| Formula | System | Method | Remark | Energy of the heaped or upright form less the flat-lying form [eV] |
|---|---|---|---|---|
| supported Mo2 cluster on CH$_{3}$-modified SiO$_{2}$(101) (α-cristobalite phase, Si-CH$_{3}$ density 4.9 nm⁻²) | not reacted with the substrate | GGA-PBEsol | the same calculation in r2SCAN+rVV10 missed its lab check; rests on an intact structure that is metastable against reacting with the surface; the flat form isn't level | -0.16 |
| Pd 4-atom cluster supported on TiN(111) with a complete NH layer occupying the next layer of N sites | not reacted with the substrate | r2SCAN+rVV10 | this method missed its lab check; a lower flat form between the capping groups may have been missed; an idealized termination | -0.93 |
| a 2-atom Pt cluster on hydroxylated α-Al2O3(0001), with 15.3 bridging OH per nm² | unreacted with the surface | HSE06+D3(BJ)//r2SCAN+rVV10 | the same calculation in r2SCAN+rVV10 missed its lab check | -0.55 |